Computed values

## glassy InGaZnO$_4$, Zn atom (bonded to 5 O; 3.85 Å from the defect) at an O vacancy (charge 0; the missing O was bonded to 3 In and 1 Ga; nearest metals Ga at 1.4 Å, In at 1.9 Å, In at 2.2 Å, In at 2.6 Å and Ga at 3.4 Å)
r2SCAN results
remark: such values missed their lab check; a learned potential made the glass
C_Q (e²qQ/h) of ⁶⁷Zn: -6.8 MHz
EFG asymmetry parameter η: 0.52